Simulation summary

Compound  Space group  System  Theory  Remark  Result
alpha-quartz beryllium fluoride  #152  (0001) facet, 5.3 Å slab  r2SCAN meta-GGA  -  calculated E_g (direct) 8.271 eV
ordered In₀.₅Ga₀.₅Sb  #156  (11-20) facet, 8.9 Å slab  PW91  -  E_vac − E_VBM 4.79 eV
Co₂NiSi₆  #164  Fe dopant on a Co site, Fe doping level: 25%  DFT (PBEsol)  -  unit cell dimension a 3.763 Å; cell length c 9.272 Å; average bond length at the dopant site (8 nearest neighbors) 2.301 Å; relative change in volume per atom 0.306 %
Hf₄Si₃GeO₁₆  #215  -  DFT (PBEsol)  -  conduction-band effective mass 0.70 m0
ZrTaC₂  #166  P dopant on a C site, substitution level 1/14  DFT (PBEsol)  -  density of states within about 0.4 eV of the Fermi energy 0.290 states/eV per atom
yttrium orthoaluminate  #155  Ge dopant on an Al site, substitution level 1/8  r2SCAN meta-GGA  -  unit cell dimension a 5.394 Å; cell length c 13.76 Å; average bond length at the dopant site (6 nearest neighbors) 2.119 Å; relative change in volume per atom 1.628 %
B2 NiMn  -  Pt dopant on a Ni site, substitution level 1/16  r2SCAN meta-GGA  doubtful: it includes the strain energy of another functional's geometry  substitutional energy -0.60 eV
HfMoCN  #156  (11-20) facet, 7.5 Å slab  DFT (PBE)  -  ⟨d_NN⟩ 2.110 Å; slab thickness d between the centres of the outermost atoms 6.119 Å; smallest interatomic separation 1.989 Å
SnPtS₄  #10  -  PBE+D3(BJ)  -  conduction-band effective mass 0.49 m0
Sr₂TaTiO₆  #225  -  DFT (PBEsol)  -  ρ_calc 6.667 g/cm^3; ⟨d_NN⟩ 2.141 Å; unit cell dimension a 7.928 Å; average distance between Ti and its 6 nearest neighbours 1.973 Å; average distance between Ta and its 6 nearest neighbours 1.991 Å
ordered Ta₀.₅Nb₀.₅N  #187  -  DFT (PBEsol)  -  elastic stiffness constant C13 188.7 GPa; elastic stiffness constant C33 666.6 GPa; elastic stiffness constant C44 220.1 GPa
CoCu  P-6m2  (11-20) surface, 7.4 Å film  DFT (PBEsol)  -  density of states within about 0.2 eV of the Fermi energy 1.132 states/eV per atom; maximum local spin moment 1.844 Bohr magnetons
MoSSe  P-6m2  P substituting for S, 12.5% P  r²SCAN+D3(BJ)  -  unit cell dimension a 3.247 Å; cell length c 12.45 Å; relative change in volume per atom -0.970 %
GaAl₃PSb₃  #8  -  DFT (PBEsol)  -  unit cell dimension a 14.01 Å; b 4.231 Å; cell length c 7.323 Å; ρ_calc 4.252 g/cm^3; ⟨d_NN⟩ 2.519 Å; lattice parameter β (conventional cell) 100.1 °
InSn₃  #225  -  DFT (PBEsol)  doubtful: the cell and its end members may not have kept one structure  enthalpy of mixing ΔH_mix with respect to pure Im-3m indium and Im-3m tin 15.67 meV per atom
Cd₁₂S₉TeSe₂  #157  -  PET-OMat-S (machine-learned potential)  -  E_f -0.61 eV/atom